a (100) superlattice of rutile TiO2 and SiO2, 2 and 2 cation planes in turn, stress-free, space group Pmn21, the ideal rutile cell's axes
functional: PBEsol on r²SCAN+rVV10 geometries
remark: not checked against measurements
mean Born effective charge of Ti along a: 4.33 e
mean Born effective charge of Ti along b: 4.78 e
mean Born effective charge of Ti along c: 7.62 e
mean Born effective charge of Si along a: 5.06 e
mean Born effective charge of Si along b: 4.46 e
mean Born effective charge of Si along c: 4.18 e